HSE06 with spin-orbit coupling predicts that SrPb₃OSe₃ (space group P4/mmm) has a HSE06+SOC band gap of 0.00 eV and a signed inversion gap at the HSE06 level (positive if normal, negative if inverted) of -0.31 eV.
HSE06 with spin-orbit coupling gives BaIn₂Ge₂As₂ (space group R-3m) a HSE06+SOC band gap of 0.00 eV and a signed inversion gap at the HSE06 level (positive if normal, negative if inverted) of -0.53 eV.
HSE06 with spin-orbit coupling predicts that Bi₂Sb₂Se₃ (space group R-3m) has a HSE06+SOC band gap of 0.11 eV and a signed inversion gap at the HSE06 level (positive if normal, negative if inverted) of -1.32 eV.
HSE06 with spin-orbit coupling gives LiBa₂BiO (space group P4/mmm) a HSE06+SOC band gap of 0.11 eV and a signed inversion gap at the HSE06 level (positive if normal, negative if inverted) of -0.57 eV.
HSE06 with spin-orbit coupling predicts that alpha-GaGeTe has a HSE06+SOC band gap of 0.54 eV and a signed inversion gap at the HSE06 level (positive if normal, negative if inverted) of 0.54 eV.